First-principles data

With PBEsol, we obtain for CoIrGeSi(100) surface [P21] (4.6 Å thick film) a density of states within about 0.2 eV of the Fermi level of 0.628 states/eV per atom.
With PBEsol, we obtain for rutile VO2(001) surface [P42/mnm] (7.1 Å thick film) a density of states within about 0.2 eV of the Fermi level of 0.465 states/eV per atom, a spin polarisation near the Fermi level of 90.26 % and a largest spin moment on one atom of 0.984 μB.
Calculations on FeAgAs(001) surface [P4/nmm] (6.1 Å thick film) with revPBE (remark: doubtful) yield a density of states within about 0.2 eV of the Fermi level of 0.566 states/eV per atom.
Calculations on D0a AlCu3(100) surface (8.3 Å thick film) with r²SCAN+D4 yield a density of states within about 0.2 eV of the Fermi level of 0.358 states/eV per atom.
Calculations on ordered In0.5Al0.5P0.5Sb0.5 [P3m1] with PBE+D3 (remark: doubtful) yield a density of states within about 0.2 eV of the Fermi level of 0.076 states/eV per atom.
With r2SCAN, we obtain for VTaC(11-20) surface [P3m1] (6.1 Å thick film) a density of states within about 0.2 eV of the Fermi level of 0.900 states/eV per atom.
With LDA, we obtain for the (100) surface of Pd2HgCoO4 [C2/m] (5.9 Å film) a density of states within about 0.2 eV of the Fermi level of 0.452 states/eV per atom.
With PBE, we obtain for MoP2(100) surface [C2/m] (3.7 Å thick film) a density of states within about 0.2 eV of the Fermi level of 0.641 states/eV per atom.
Calculations on Zn2EuP2 [P-3m1] with PBEsol (remark: doubtful) yield a density of states within about 0.2 eV of the Fermi level of 0.365 states/eV per atom and a spin polarisation near the Fermi level of 83.48 %.
Calculations on the (10-10) facet of palladosilicide (Pd2Si) (22.4 Å thick film) with PBE yield a density of states within about 0.2 eV of the Fermi level of 0.236 states/eV per atom.
Calculations on SnPd2Li(110) surface [Fm-3m] (6.7 Å thick film) with RPBE (remark: doubtful) yield a density of states within about 0.2 eV of the Fermi level of 0.497 states/eV per atom.
Calculations on Al2CuCo(110) surface [P4/mmm] (8.0 Å thick film) with PW91 yield a density of states within about 0.2 eV of the Fermi level of 0.512 states/eV per atom, a spin polarisation near the Fermi level of -6.43 % and a largest spin moment on one atom of 0.269 μB.
With r2SCAN, we obtain for In3AsSb2(11-20) surface [P-3m1] (4.1 Å thick film) (remark: doubtful) a density of states within about 0.2 eV of the Fermi level of 0.069 states/eV per atom.
With PBE, we obtain for the (110) surface of BeFeNiSi [F-43m] (3.8 Å film) (remark: doubtful) a density of states within about 0.2 eV of the Fermi level of 0.974 states/eV per atom.
With PBEsol, we obtain for Li2AuP [P63/mmc] a density of states within about 0.2 eV of the Fermi level of 0.076 states/eV per atom.
Calculations on CuCo(11-20) surface [P-6m2] (7.4 Å thick film) with PBE yield a density of states within about 0.2 eV of the Fermi level of 1.032 states/eV per atom, a spin polarisation near the Fermi level of -72.90 % and a largest spin moment on one atom of 1.792 μB.